First-principles data

* gaseous Rh(C5Me5)(CO)2: PBE0-D3(BJ) permanent dipole moment 4.07 D, HOMO energy level -5.36 eV, calculated E_LUMO − E_HOMO 4.57 eV, E_ZPE 629.0 kJ mol⁻¹, standard molar entropy S°_m(298 K) 560 J/(mol K), harmonic frequency of the strongest IR band 2123 cm-1